GGA-PBEsol run on BeHg2ZnTe4 in R3m, rhombohedral finished: frequency of the lowest Γ-point optical mode (negative values denote imaginary frequencies) = 17.98 cm^-1
HSE run on InGa2 in I4/mmm, tetragonal finished: N(E) within ~0.2 eV of EF = 0.305 states/eV per atom, Fermi-surface average of vF = 13.29 10⁵ m/s
r²SCAN run on CaAl2SiSn in P3m1, trigonal finished: volume per atom = 23.6 Å^3/atom
DSH run on MgZn7S5Se3 in P3m1, trigonal finished: calculated Eg (direct) = 3.268 eV
PBEsol+DMFT run on CoNiAgIr in Pmm2, orthorhombic finished: calculated Eg = 0.00 eV
OFR2 run on CaNiSn in P4/nmm, tetragonal finished: calculated Eg = 0.00 eV
HSE06+BSE run on GaNbO4 in F-43m, cubic, uniaxial strain ∥ [110]: +1.5%, transverse dimensions constant finished: binding energy of the first direct exciton = 2.579 eV, lowest dipole-allowed exciton energy = 4.221 eV, RI at 589 nm (incl. excitons) = 1.680
GGA-PBEsol run on In2GaNAs2 in P3m1, trigonal finished: frequency of the lowest Γ-point optical mode (negative values denote imaginary frequencies) = 36.19 cm^-1